Calculations on orthorhombic ZrSnHf2Si4O16 in Immm (-3.6% biaxial strain in the (001) plane) with DFT (PBE) yield a m_e* of 0.63 m_0. With DFT (LDA), we obtain for tetragonal BaGeCl4 in P4/nmm a m_e* of 0.48 m_0. With GFN1-xTB (tight binding), we obtain for 2H-tungsten(IV) selenide (+1% biaxial strain in the (0001) plane, other dimensions held) a m_e* of 0.64 m_0. Calculations on orthorhombic ordered Sn0.5Ge0.5O2 in Pnc2 with rev-vdW-DF2 yield a m_e* of 0.18 m_0. Calculations on monoclinic Ge2SiN4 in Cc (-2% uniaxial strain along [010]) with DFT (r2SCAN) yield a m_e* of 0.31 m_0. Calculations on 24R-carborundum (-1.5% biaxial strain in the (0001) plane) with GFN1-xTB (tight binding) yield a m_e* of 0.58 m_0. In the lab, unstrained SiC (phase not stated) shows an electron mass of 0.6 m_e. Calculations on an isolated sheet of copper monobromide with rSCAN yield a m_e* of 0.41 m_0. With DFT (PBEsol), we obtain for CdPbSSe in R3m a m_e* of 0.21 m_0. Calculations on tetragonal Pb3ZrO5 in I4/mcm with WC yield a m_e* of 0.87 m_0. Calculations on rhombohedral BiSbSTe2 in R3m (+2% biaxial strain in the (0001) plane) with r2SCAN+D4 yield a m_e* of 0.25 m_0. With BLYP, we obtain for tetragonal zirconium(IV) oxide in P4_2/nmc (-1.2% biaxial strain in the (110) plane) a m_e* of 0.82 m_0. Calculations on tetragonal Pb3ZrTi2O9 in P4mm (+1.5% biaxial strain in the (001) plane) with DFT (LDA) yield a m_e* of 0.86 m_0.